First-principles data

According to RPBE ΔSCF on r²SCAN+rVV10 geometries, a surface Ni atom (bonded to 3 Si, and to N of the adsorbate; 0.2 Å above the adsorbate-free surface's top heavy atom) beside reacted NF3 (split into N (on Ni and Si) and 3 × F (on Si)) on bare NiSi(010), in the setting Pnma, whose b is the shortest axis (coverage 0.89 per nm²) (remark: its lab check passed, but had no case like this; the thin slab distorts; the surface is metastable, as it has a lower form; its calibration, in a metal, may not carry over; other products may be lower) has a core-level Ni 2p3/2 binding energy (from the Fermi level, calibrated to one measured line) of 852.58 eV.

According to RPBE ΔSCF on r²SCAN+rVV10 geometries, a surface Ni atom (bonded to 6 Al and 4 Ni, and to Zr of the adsorbate; 0.2 Å below the adsorbate-free surface's top heavy atom) beside intact adsorbed ZrCl4 on bare (110) face of NiAl (at a coverage of 1.08/nm²) (remark: its lab check passed, but had no case like this) has a core-level Ni 2p3/2 binding energy (from the Fermi level, calibrated to one measured line) of 853.45 eV and a core-level Ni 2p3/2 binding-energy shift (relative to the substrate's own line) of 0.58 eV.